Computed values

At the a learned potential, on slabs that it relaxed and DFT didn't level, hexagonal Ca3C18F2 (P-62m) shows a mean surface energy of the equilibrium shape, from slabs that a learned potential relaxed and DFT didn't of 0.65 J/m², a share of the equilibrium shape on its main form of face, from slabs that a learned potential relaxed and DFT didn't of 39 %, a flatness of the equilibrium shape, from slabs that a learned potential relaxed and DFT didn't of 5.05, an elongation of the equilibrium shape, from slabs that a learned potential relaxed and DFT didn't of 1 and a sphericity of the equilibrium shape, from slabs that a learned potential relaxed and DFT didn't of 0.61.